Computed values

RhPtAl2 [P4/mmm] by PET-OMat-S (machine-learned potential) -> bulk modulus B0 186 GPa
Ti2Mn2Pd2AlGe [P-4m2] by DFT (r2SCAN) -> bulk modulus B0 188 GPa
Ti2Ir3CuSi4 [P-4m2] by DFT (PBEsol) -> bulk modulus B0 188 GPa
Ag2CdSnSTe3 [Cc] by PET-OMat-S (machine-learned potential) -> bulk modulus B0 38 GPa
ordered Sr0.5Ca0.5Cu2O3 [P2_1/m] by DFT (r2SCAN) -> bulk modulus B0 62 GPa
C10H6I6N2O2 [P-1] by rVV10 -> bulk modulus B0 11 GPa
TcCuF6 [R-3] by PET-MAD-S 1.6 (machine-learned potential) -> bulk modulus B0 35 GPa
monoclinic PdSe2 by r2SCAN+D3(BJ) -> bulk modulus B0 58 GPa
cubic TiO2 [Fm-3m] by Buckingham (force field) -> bulk modulus B0 269 GPa [expt.: TiO2 (rutile, P42/mnm): bulk modulus = 222 GPa (K' fixed at 4, high-pressure X-ray diffraction)]
GdAgOS [P4/nmm] by hybrid DFT (HSE06) -> bulk modulus B0 83 GPa
Cs6BiSbS6 [R3m] by PET-OMAD-S (machine-learned potential) -> bulk modulus B0 10 GPa
C4H4N6S5 [P21/c] by rVV10 -> bulk modulus B0 23 GPa